Task: estimate the hybrid DFT (HSE06) result for a Mo-for-Cu substitution (2-fold site) in tetragonal Cu4O3 (I41/amd) (1 of 16 replaced) (remark: doubtful: the cells may be in different spin or electronic states, so their differences needn't come from the stated change).
Answer: net spin magnetization integrated over the cell 10.99 Bohr magnetons

Task: estimate the DFT (r2SCAN) result for a Fe-for-Mg substitution in tetragonal magnesium aluminate (I41/amd) (1 of 4 replaced).
Answer: net spin magnetization integrated over the cell 4 Bohr magnetons and largest atomic spin magnetic moment 3.567 Bohr magnetons

Task: estimate the WC result for Co substituting for Cu in Cu3NbS3Se (R3m) (1 in 12).
Answer: net spin magnetization integrated over the cell 2 Bohr magnetons and largest atomic spin magnetic moment 1.691 Bohr magnetons

Task: estimate the HISS result for a neutral F interstitial in orthorhombic Ta2WVS8 (Pmm2) (24 atoms/cell).
Answer: net spin magnetization integrated over the cell 1 Bohr magnetons and largest atomic spin magnetic moment 1.522 Bohr magnetons

Q: What does DFT (PBEsol) give for a neutral N interstitial in tetragonal MoMnIr2 (P4/mmm) (32 atoms/cell) (remark: doubtful)?
A: The net spin magnetization integrated over the cell is 7.876 Bohr magnetons.

Q: What does r2SCAN+rVV10 give for a neutral Ga-site vacancy in orthorhombic SrGa2S2Se2 (Cccm) (42 atoms/cell)?
A: The net spin magnetization integrated over the cell is 1 Bohr magnetons and the largest atomic spin magnetic moment is 0.298 Bohr magnetons.

Q: What does r2SCAN+rVV10 give for a Sb-for-S substitution (next to 5 Pb and 1 Sr) in orthorhombic SrPb3S4 (Cmmm) (1 of 16 replaced) (remark: doubtful)?
A: The net spin magnetization integrated over the cell is 0.407 Bohr magnetons and the largest atomic spin magnetic moment is 0.142 Bohr magnetons.

Task: estimate the DFT (r2SCAN) result for Mn substituting for Si in hexagonal WSi2 (P6222) (1 in 18) (remark: doubtful: the moment doesn't fit the electron count, so bands are partly filled on this k-mesh).
Answer: net spin magnetization integrated over the cell 3.622 Bohr magnetons and largest atomic spin magnetic moment 3.515 Bohr magnetons

Q: What does DFT (PBEsol) give for a Zn-for-Ga substitution (site 1 of 2) in monoclinic MnGa2S2Se2 (C2) (1 of 10 replaced)?
A: The net spin magnetization integrated over the cell is 24 Bohr magnetons and the largest atomic spin magnetic moment is 4.074 Bohr magnetons.

Q: What does DFT (r2SCAN) give for a neutral P vacancy (site 1 of 5) in In3Al3P5Sb (Cm) (36-atom cell) (remark: doubtful)?
A: The net spin magnetization integrated over the cell is 0.500 Bohr magnetons and the largest atomic spin magnetic moment is 0.064 Bohr magnetons.

Q: What does DFT (r2SCAN) give for a Si-for-Al substitution (site 5 of 8) in trigonal ordered AlP0.5As0.5 (P3m1) (1 of 32 replaced) (remark: doubtful: the moment doesn't fit the electron count, so bands are partly filled on this k-mesh)?
A: The net spin magnetization integrated over the cell is 0.770 Bohr magnetons and the largest atomic spin magnetic moment is 0.119 Bohr magnetons.

Task: estimate the r2SCAN+rVV10 result for a Ba-for-Sr substitution in orthorhombic SrFe2OSe2 (Pmmn) (1 of 4 replaced) (remark: not the ground state).
Answer: net spin magnetization integrated over the cell 32 Bohr magnetons and largest atomic spin magnetic moment 3.366 Bohr magnetons

Q: What does SCAN+rVV10 give for an As-for-O substitution (2-fold site) in shcherbinaite (vanadium pentoxide) (1 of 20 replaced)?
A: The net spin magnetization integrated over the cell is 5 Bohr magnetons and the largest atomic spin magnetic moment is 1.013 Bohr magnetons.

Task: estimate the DFT (r2SCAN) result for neutral interstitial P in trigonal K3NaP2O6F2 (P-3m1) (42 atoms/cell).
Answer: net spin magnetization integrated over the cell 1 Bohr magnetons and largest atomic spin magnetic moment 0.105 Bohr magnetons

Task: estimate the r2SCAN+D3(BJ) result for a Se-for-Cl substitution in orthorhombic BaO6Cl2 (Fdd2) (1 of 8 replaced).
Answer: net spin magnetization integrated over the cell 1 Bohr magnetons and largest atomic spin magnetic moment 0.223 Bohr magnetons

Q: What does DFT (PBEsol) give for a Cr-for-Al substitution in cubic strontium aluminum niobate (Fm-3m) (1 of 4 replaced)?
A: The net spin magnetization integrated over the cell is 3 Bohr magnetons and the largest atomic spin magnetic moment is 2.272 Bohr magnetons.

Q: What does DFT (PBEsol) give for a Cl-for-F substitution (5-fold site) in tetragonal Rb2CuF5 (P4/mmm) (1 of 20 replaced)?
A: The net spin magnetization integrated over the cell is 4 Bohr magnetons and the largest atomic spin magnetic moment is 1.002 Bohr magnetons.

Q: What does DFT (r2SCAN) give for Ge substituting for Ta in M-YTaO4 (C2/c) (1 in 4)?
A: The net spin magnetization integrated over the cell is 1 Bohr magnetons and the largest atomic spin magnetic moment is 0.182 Bohr magnetons.

Q: What does DFT (PBEsol) give for Hg substituting for Al in CsAlF4 (P-62m) (1 in 6)?
A: The net spin magnetization integrated over the cell is 1 Bohr magnetons and the largest atomic spin magnetic moment is 0.321 Bohr magnetons.

Task: estimate the HSE06+D3(BJ) result for As substituting for S (site 5 of 6) in WVS3Te (P3m1) (1 in 18) (remark: doubtful: the run may have ended in a false, metastable or unconverged electronic or spin state).
Answer: net spin magnetization integrated over the cell 2.99 Bohr magnetons

Q: What does DFT (PBEsol) give for a Sc-for-Zr substitution in cubic Ba2ZrTiO6 (Fm-3m) (1 of 4 replaced) (remark: doubtful)?
A: The net spin magnetization integrated over the cell is 0.293 Bohr magnetons and the largest atomic spin magnetic moment is 0.026 Bohr magnetons.

Q: What does DFT-LDA give for a S-for-O substitution (2-fold site) in triclinic H8CdCuO4Cl4 (P-1) (1 of 8 replaced)?
A: The net spin magnetization integrated over the cell is 0.000 Bohr magnetons and the largest atomic spin magnetic moment is 0.000 Bohr magnetons.

Q: What does DFT (PBEsol) give for a Ta-for-vanadium substitution in monoclinic H2VO3 (C2/c) (doped with 25% tantalum)?
A: The net spin magnetization integrated over the cell is 4 Bohr magnetons and the largest atomic spin magnetic moment is 1.548 Bohr magnetons.

Q: What does DFT-LDA give for a neutral La-site vacancy in rhombohedral La2ZnPtO6 (R-3) (30 atoms/cell) (remark: doubtful: the moment doesn't fit the electron count, so bands are partly filled on this k-mesh)?
A: The net spin magnetization integrated over the cell is 2.155 Bohr magnetons and the largest atomic spin magnetic moment is 0.519 Bohr magnetons.

Task: estimate the r2SCAN+D3(BJ) result for a Cl-for-O substitution (2-fold site) in orthorhombic copper metasilicate (Pmma) (1 of 18 replaced) (remark: not the ground state).
Answer: net spin magnetization integrated over the cell 5 Bohr magnetons and largest atomic spin magnetic moment 0.646 Bohr magnetons

Q: What does r2SCAN+rVV10 give for a neutral Ca antisite on the Fe site in monoclinic CaFeO2Cl (C2/m) (30 atoms/cell) (remark: not the ground state)?
A: The net spin magnetization integrated over the cell is 24 Bohr magnetons and the largest atomic spin magnetic moment is 3.923 Bohr magnetons.

Q: What does DFT-LDA give for a Sn-for-Bi substitution in monoclinic Ba2SrNBi (P2/m) (1 of 6 replaced) (remark: doubtful)?
A: The net spin magnetization integrated over the cell is 0.004 Bohr magnetons and the largest atomic spin magnetic moment is 0.001 Bohr magnetons.

Q: What does DFT-LDA give for a vanadium-for-Ag substitution in chalcopyrite silver indium sulfide (doped with 25% vanadium) (remark: doubtful: the moment doesn't fit the electron count, so bands are partly filled on this k-mesh)?
A: The net spin magnetization integrated over the cell is 3.272 Bohr magnetons and the largest atomic spin magnetic moment is 2.341 Bohr magnetons.

Task: estimate the DFT (r2SCAN) result for a La-for-Ba substitution in monoclinic BaCoSO (P21/m) (1 of 8 replaced).
Answer: net spin magnetization integrated over the cell 1 Bohr magnetons and largest atomic spin magnetic moment 2.273 Bohr magnetons

Q: What does hybrid DFT (HSE06) give for an Ir-for-Ru substitution in tetragonal SRO (I4/mcm) (1 of 8 replaced)?
A: The net spin magnetization integrated over the cell is 15 Bohr magnetons and the largest atomic spin magnetic moment is 1.617 Bohr magnetons.

Task: estimate the r2SCAN+rVV10 result for S substituting for Cl (6-fold site) in RbCl2 (I4/mmm) (1 in 20).
Answer: net spin magnetization integrated over the cell 1 Bohr magnetons and largest atomic spin magnetic moment 0.452 Bohr magnetons

Q: What does r2SCAN+rVV10 give for a neutral As vacancy in KNa2Au3As2 (R-3m) (32-atom cell) (remark: doubtful)?
A: The net spin magnetization integrated over the cell is 0.332 Bohr magnetons and the largest atomic spin magnetic moment is 0.010 Bohr magnetons.